[DFT-PBEsol] LiZrS2 in No. 164: formation energy from the elements = -1.63 eV/atom
[DFT-r2SCAN] Li3InP2 in I-42d: total (electronic + ionic) dielectric constant = 13.3
[DFT-r2SCAN] Sr2Mg2CuP3 in No. 194: largest principal effective mass of holes = 19.317 m_e, energy separation between the highest and second-highest valence bands at the VBM k-point = 0.00 eV, n-type Fermi surface complexity factor N_v*K* = 6.0
[r²SCAN+rVV10] NbNS in No. 11: magnetization M = 0.00 μB/atom